First-principles data

Cs4Bi2CuCl12 in C2/m was studied in r2SCAN+U+rVV10, where its magnetic moment equals 0.00 μ_B/atom.

Within r2SCAN+rVV10, SrAl2Te4 in I422 is found to have an effective mass of conduction electrons within the a–b plane of 0.33 m₀ and a me* along c of 0.27 m₀.

Sr2Pt2Al in Immm was studied in r²SCAN, where its Pt 5d orbital occupancy per atom equals 9.3, its barycentre of the filled part of the Pt 5d band referenced to the Fermi energy equals -3.31 eV, its Al 3p orbital occupancy per atom equals 2.5 and its barycentre of the filled part of the Al 3p band referenced to the Fermi energy equals -2.86 eV.

HgMnGa4S8 in P-4 was studied in r²SCAN, where its average volume per atom equals 22.4 Å3/atom.

Within r²SCAN, NaAuC2 in P4/mmm is found to have an Au 5d orbital occupancy per atom of 9.5, an occupied Au 5d band centre relative to the VBM of -2.79 eV, a C 2p orbital occupancy per atom of 3.3 and an occupied C 2p band centre relative to the VBM of -3.21 eV.

Within r²SCAN, TaCrFe4 in P-3m1 is found to have a Fe–Fe nearest-neighbor distance of 2.38 Å, a minimum Cr–Fe interatomic distance of 2.77 Å and a minimum Ta–Fe interatomic distance of 2.81 Å.

bismuth diselenide in C2/m was studied in r2SCAN+rVV10 shifted to the HSE06 gap, where its computed E_onset − Eg equals 0.30 eV, its optical absorption edge at 10 μm⁻¹ (direct transitions only) equals 1.55 eV, its 589 nm absorption coefficient due to k-conserving transitions equals 26 per μm and its photovoltaic efficiency limit of a 0.5 μm film from direct optical transitions equals 21.3 %.

ScZr2Ga in P4/mmm was studied in r²SCAN, where its ħω_p (intraband, unscreened) equals 3.29 eV, its lowest principal unscreened plasma frequency equals 3.23 eV, its ħω of the lowest plasmon equals 14.63 eV, its −ε′/ε″ (633 nm) equals 0.43, its solar absorptance αs (opaque) equals 38 % and its T_lum (film thickness 10 nm) equals 25 %.